Computed values

When orthorhombic Cu$_{2}$FeO$_{4}$ in Imma is calculated with Boltzmann equation in r2SCAN+U, the share of the lattice thermal conductivity that is tunnelling between modes at 300 K by the Boltzmann equation in r2SCAN+U is 12.99 % and the mean width of the phonons, as a share of their frequency, in r2SCAN+U at 300 K is 3.0 %.
When tetragonal Cu$_{2}$AsS$_{4}$ in I$\bar{4}$2m is calculated with r2SCAN+rVV10 (remark: the magnetic order is undecided), the net moment is 0.08 μB per atom.
We ran r²SCAN on BaCu3Ga2 in Cmcm and found that its energy of formation is -0.25 eV per atom.
When monoclinic Y$_{6}$C$_{2}$N in C2/m is calculated with r²SCAN, the density is 4.71 g/cm³, the energy above competing phases is 21 meV/atom, the cohesive energy is 5.66 eV/atom and the states at Fermi level is 0.54 per eV per atom.
When orthorhombic Hf$_{3}$Mn$_{2}$Ga$_{6}$ in Pmmn is calculated with r²SCAN, the density is 9.73 g/cm³, the energy above competing phases is -12 meV/atom, the cohesive energy is 4.33 eV/atom and the states at Fermi level is 0.49 per eV per atom.
When trigonal PbZr$_{2}$O$_{6}$ in P$\bar{3}$1m is calculated with B3LYP, of the electrons alone, at long wavelengths, the birefringence is 0.131 and the refractive index is 2.265.
When CoPd5 in C2/m is calculated with r²SCAN, the largest atomic moment is 2.37 μB, the magnetisation is 0.49 T, the size of the spin polarisation at Fermi level is 68 % and the lead of parallel spins over the best other order is 49 meV per magnetic atom.
We ran r²SCAN on the (02$\bar{2}$1) facet of trigonal Sc$_{6}$Sn$_{2}$O in P$\bar{3}$m1 and found that its surface energy is 1.12 J/m².
When NiTaO3 in P-1 is calculated with r2SCAN+U, the theoretical band gap is 0.64 eV.
When the (-111) surface of BiInTa2O8 in P-1 is calculated with r²SCAN, the surface energy is 1.04 J/m².
We ran r2SCAN, quasi-harmonic to first order on cubic GeSi$_{7}$ in P$\bar{4}$3m and found that its mean linear thermal expansion at 300 K by r2SCAN is 3.4 10⁻⁶/K, its mean linear thermal expansion from 300 to 1000 K by r2SCAN is 4.4 10⁻⁶/K, its mean Grüneisen parameter at 300 K by r2SCAN is 0.57 and its thermal pressure coefficient at 300 K by r2SCAN is 0.93 MPa/K.
When orthorhombic Ti$_{2}$CuAl$_{5}$ in Pbam is calculated with r²SCAN, the shear modulus is 93 GPa and the Young's modulus is 223 GPa.
We ran r²SCAN on ZrCuSiAs-type LaMnAsO and found that its theoretical band gap is 1.02 eV. In the lab, it shows a band gap of 1.0 eV (approximate).
When the (010) facet of orthorhombic ZnHfN$_{2}$ in Pna2$_{1}$ is calculated with r²SCAN, the surface energy is 1.80 J/m².
When the (105) facet of orthorhombic BiSc$_{3}$Te$_{2}$ in Immm is calculated with r²SCAN, the work function is 3.25 eV.
We ran r²SCAN on rhombohedral Ba$_{2}$Cd$_{17}$ in R$\bar{3}$m and found that its energy of formation is -0.21 eV per atom.
We ran r2SCAN with the coupling to phonons on trigonal Ti$_{3}$C$_{2}$N in P$\bar{3}$m1 and found that its Sommerfeld coefficient γ in r2SCAN is 4.03 mJ/(mol K²).
We ran r²SCAN on orthorhombic BiAlO$_{3}$ in Pcca and found that its lattice thermal conductivity along a at 300 K by the Boltzmann equation in r2SCAN is 5.85 W/(m K), its lattice thermal conductivity along b at 300 K by the Boltzmann equation in r2SCAN is 4.56 W/(m K), its lattice thermal conductivity along c at 300 K by the Boltzmann equation in r2SCAN is 2.72 W/(m K), its free path beyond which half of the heat is carried at 300 K by the Boltzmann equation in r2SCAN is 17.1 nm, its mean lattice thermal conductivity with one isotope of each element at 300 K by the Boltzmann equation in r2SCAN is 4.40 W/(m K) and its share of the heat-carrying phonons' scattering that is by four-phonon collisions at 300 K by the Boltzmann equation in r2SCAN is 11.5 %.
We ran HSE06 on BaDy2S4 in I41/amd and found that its electronic permittivity is 4.90, its lowest optical vibration at Γ is 25 cm⁻¹ and its highest vibration at Γ, with the longitudinal shift is 310 cm⁻¹.
We ran r²SCAN on monoclinic Sr$_{2}$Hf$_{3}$O$_{8}$ in C2/m and found that its static permittivity is 14.2.
We ran r²SCAN on tetragonal MgTi$_{4}$N$_{5}$ in I4/m and found that its logarithmic mean energy of the phonons that couple in r2SCAN is 36.8 meV, its London penetration depth without defects in r2SCAN is 47 nm, its coherence length without defects in r2SCAN is 237 nm, its spread of the superconducting gap over the Fermi surface in r2SCAN is 57 % and its product of λ and the phonons' mean square energy in r2SCAN is 962 meV².
When Mn5Si3-type Zr$_{5}$Si$_{3}$ is calculated with r²SCAN, the phonon-limited resistivity at 300 K along the best direction in r2SCAN, with any correction for spin-orbit coupling is 25.52 μΩ cm.
We ran r²SCAN on Sc2TiO5 in Cmc21 and found that its electronic permittivity is 4.40, its lowest optical vibration is 113 cm⁻¹, its highest vibration at Γ, with the longitudinal shift is 856 cm⁻¹ and its polar coupling factor 1/ε∞ − 1/ε0 is 0.174.
We ran r²SCAN on hexagonal Y$_{3}$NiAl$_{3}$Ge$_{2}$ in P$\bar{6}$2m and found that its net moment is 0.00 μB per atom.
We ran r²SCAN on the (11$\bar{3}$) facet of double perovskite lanthanum magnesium titanate (remark: perhaps lowered by a distortion) and found that its surface energy is 1.21 J/m².
When Sr2CuN2 in I4/mmm is calculated with r²SCAN (remark: the magnetic order is undecided), the net moment is 0.00 μB per atom.
We ran r²SCAN on hexagonal MgTa$_{2}$N$_{3}$ in P6$_{3}$/mcm and found that its share of the positive part of the expansion at 300 K that modes with a negative Grüneisen parameter cancel, by r2SCAN is 0.00 % and its mean linear thermal expansion at 300 K in the full quasi-harmonic approximation by r2SCAN is 5.8 10⁻⁶/K.
When rhombohedral Hf$_{2}$SiSe$_{2}$ in R$\bar{3}$m is calculated with r2SCAN+rVV10, the net moment is 0.00 μB per atom.
We ran Boltzmann equation in r2SCAN on LiSnP in R-3m (remark: without scattering by electrons; metallic, and in good metals electrons carry most of the heat; the lattice part leaves out scattering by electrons, so may be too high) and found that its ratio of the best direction's lattice thermal conductivity to the worst's at 300 K by the Boltzmann equation in r2SCAN is 1.45, its lattice thermal conductivity in r2SCAN with dispersion forces at 300 K in the worst direction is 2.59 W/(m K) and its mean lattice thermal conductivity at 300 K by the Boltzmann equation in r2SCAN is 3.36 W/(m K).
When monoclinic KCu$_{3}$P$_{3}$O$_{8}$F$_{6}$ in C2/c is calculated with r2SCAN+U+rVV10, the energy of formation is -2.22 eV per atom.
When the (013) facet of orthorhombic LaMg$_{2}$Ga$_{4}$ in Immm is calculated with r²SCAN, the work function is 3.72 eV.
We ran HSE06 on monoclinic cesium fluorochromate in Cc and found that its theoretical band gap is 4.44 eV.